{"compound": "wurtzite GaN", "space_group": "P63mc", "system": "Cd on Ga's site next to Sn on Ga's site, charge 0", "method": "r²SCAN", "N Bader charge (one atom, 1.3 Å from the defect center) [e]": -1.58, "N Bader charge (one atom, 2.2 Å from the defect center) [e]": -1.59, "average net Bader charge of 2 nitrogen atoms at a distance of 2.7 Å from the defect centre [e]": -1.58, "average net Bader charge of 2 nitrogen atoms at a distance of 3.2 Å from the defect centre [e]": -1.60, "Ga Bader charge (one atom, 3.6 Å from the defect center) [e]": 1.62, "N Bader charge (one atom, 3.6 Å from the defect center) [e]": -1.59}
{"compound": "bare, unpassivated (10-10) AlN", "system": "N atom (bonded to 2 C and Hf) of intact adsorbed Hf(NEtMe)4, adsorbed at a surface density of 0.59 × 10¹⁴ per cm²", "method": "r2SCAN on r2SCAN+rVV10 geometries", "remark": "partly dissociated, with a bond stretched by over 18%; at best metastable, as a reacted form is lower", "net Bader charge of the nitrogen atom in the ground state [e]": -1.27, "Bader charge on core-ionised N, counting the hole's positive charge [e]": -1.19, "screening electrons gained by the adsorbate with the core hole (Bader count, which overstates charge transfer)": 0.25}